First-principles data

## O vacancy with added 2 F near the interface of orthorhombic Hf0.5Zr0.5O2(100) on amorphous SiO2, offset 0.7 Å from interface no. 1 toward the interior of the orthorhombic Hf0.5Zr0.5O2
HSE06 results
remark: one site in one model; not checked against measurements
binding energy (positive if bound) relative to 2 separate atoms of interstitial F 3.5 Å into the orthorhombic Hf0.5Zr0.5O2 (Fermi level at the VBM of orthorhombic Hf0.5Zr0.5O2): -4.29 eV
binding energy (positive if bound) relative to 2 separate atoms of interstitial F 3.5 Å into the orthorhombic Hf0.5Zr0.5O2 (Fermi level at mid-gap of orthorhombic Hf0.5Zr0.5O2): 3.09 eV
binding energy (positive if bound) relative to 2 separate atoms of interstitial F 3.5 Å into the orthorhombic Hf0.5Zr0.5O2 (Fermi level at the CBM of orthorhombic Hf0.5Zr0.5O2): 1.27 eV